Calculated properties

| crystal | symmetry | method | density [g/cm^3] | decomposition energy (negative if stable) [meV per atom] | E<sub>coh</sub> per atom [eV atom⁻¹] | DOS at the Fermi level [per eV per atom] |
|---|---|---|---|---|---|---|
| Sc<sub>5</sub>BiSb<sub>4</sub> | P6<sub>3</sub>/mmc, #194 | r²SCAN+rVV10 | 5.88 | 7 | 4.55 | 0.18 |